Calculated properties

Calculations on a (11-20)-oriented surface of In1 O4 Sc1 Zn1 [R3m, No. 160] (film 6.8 angstroms in thickness) with PBEsol yield an average distance from each atom to its closest neighbor of 1.971 Å, a slab thickness d between the centres of the outermost atoms of 5.267 Å and a min. internuclear distance of 1.884 Å. Calculations on a (100)-oriented surface of alpha-cristobalite silica [P43212, No. 96] (film 5.1 angstroms in thickness) with PBE yield an average distance from each atom to its closest neighbor of 1.647 Å, a slab thickness d between the centres of the outermost atoms of 2.171 Å and a min. internuclear distance of 1.634 Å. With LDA, we obtain for the (010) surface of NbW [Cmmm] (4.5 Å film) an average distance from each atom to its closest neighbor of 2.649 Å, a slab thickness d between the centres of the outermost atoms of 2.262 Å and a min. internuclear distance of 2.532 Å. With LDA, we obtain for a sheet of W3SeS5 an average distance from each atom to its closest neighbor of 2.403 Å, a height difference Δz between the highest and lowest atoms of 3.288 Å, a length of lattice vector a of 5.454 Å, a mean nearest-neighbour (NN) distance of selenium for a coordination number of 3 of 2.516 Å and a mean nearest-neighbour (NN) distance of sulfur for a coordination number of 3 of 2.390 Å. With PBE, we obtain for the (010) surface of NbMn [Cmmm] (6.8 Å film) an average distance from each atom to its closest neighbor of 2.585 Å, a slab thickness d between the centres of the outermost atoms of 4.771 Å and a min. internuclear distance of 2.564 Å. Calculations on the (010) surface of SnGe2SeTe2 [Cm] (4.2 Å film) with PBEsol yield an average distance from each atom to its closest neighbor of 2.693 Å, a slab thickness d between the centres of the outermost atoms of 2.289 Å and a min. internuclear distance of 2.551 Å. With PBE, we obtain for a (110)-oriented surface of chalcopyrite zinc germanium arsenide [I-42d, No. 122] (film 6.1 angstroms in thickness) an average distance from each atom to its closest neighbor of 2.441 Å, a slab thickness d between the centres of the outermost atoms of 4.714 Å and a min. internuclear distance of 2.372 Å. Calculations on the (100) surface of ZrTiO4 [Pmn21] (3.9 Å film) with PBEsol yield an average distance from each atom to its closest neighbor of 1.837 Å, a slab thickness d between the centres of the outermost atoms of 2.441 Å and a min. internuclear distance of 1.810 Å. With PBEsol, we obtain for the (001) surface of CuAl4 [Immm] (14.0 Å film) an average distance from each atom to its closest neighbor of 2.701 Å, a slab thickness d between the centres of the outermost atoms of 12.39 Å and a min. internuclear distance of 2.654 Å. Calculations on a (110)-oriented surface of TiN (titanium nitride) (film 10.5 angstroms in thickness) with PBE yield an average distance from each atom to its closest neighbor of 2.060 Å, a slab thickness d between the centres of the outermost atoms of 8.944 Å and a min. internuclear distance of 1.991 Å. Calculations on a nanosheet of Bi1 Ga1 Ge1 Se4 with PBE yield an average distance from each atom to its closest neighbor of 2.638 Å, a height difference Δz between the highest and lowest atoms of 10.53 Å, a length of lattice vector a of 3.904 Å, a b-axis lattice constant of 6.983 Å and a mean nearest-neighbour (NN) distance of gallium for a coordination number of 6 of 2.813 Å. Calculations on a (11-20)-oriented surface of Al1 Ga2 In2 Sb5 [R3m, No. 160] (film 6.8 angstroms in thickness) with r2SCAN yield an average distance from each atom to its closest neighbor of 2.705 Å, a slab thickness d between the centres of the outermost atoms of 5.249 Å and a min. internuclear distance of 2.630 Å. With LDA, we obtain for a (001)-oriented surface of ε-Au3In (film 10.2 angstroms in thickness) an average distance from each atom to its closest neighbor of 2.819 Å, a slab thickness d between the centres of the outermost atoms of 8.357 Å and a min. internuclear distance of 2.805 Å. With PBE, we obtain for a (010)-oriented surface of Ir1 Si2 Ti1 [Pmc21, No. 26] (film 14.0 angstroms in thickness) an average distance from each atom to its closest neighbor of 2.415 Å, a slab thickness d between the centres of the outermost atoms of 13.53 Å and a min. internuclear distance of 2.326 Å. Calculations on a nanosheet of β-gallium telluride (N = 3 layers) with PBE+D3(BJ) yield an average distance from each atom to its closest neighbor of 2.561 Å, a height difference Δz between the highest and lowest atoms of 21.75 Å and an average interlayer spacing of 8.370 Å. With PBE, we obtain for a (11-20) film of GaP (about 8 Å thick, with As for the outermost P) an average distance from each atom to its closest neighbor of 2.382 Å, a height difference Δz between the highest and lowest atoms of 6.508 Å and a minimum distance d_min from a substitution site to any atom in the rest of the slab of 2.423 Å.